DFT results

We ran r2SCAN on Ru segregated at the Σ9 (221)[1-10] symmetric tilt grain boundary in fcc Rh (solute on the Rh site 1.7 Å away from the interface plane, boundary area of 0.87 nm² per solute atom) (remark: this method missed its lab check) and found that its energy change on moving the solute from a substitutional site in bulk Rh to the segregation site is 0.10 eV. When Mn segregant at the O-terminated Rh(111)/SiO2(0001) coincidence interface (SiO2 as α-quartz) (preferred interstitial site, one solute in every 0.81 nm², 13:4 surface cells coincident, 13.9° twist, SiO2 lattice strained by -1.5% and -1.5%) is calculated with r2SCAN (remark: not checked against measurements; an idealized interface, with no sites tried inside the SiO2), the energy change on moving the solute from a substitutional site in bulk Rh to the segregation site is -0.67 eV.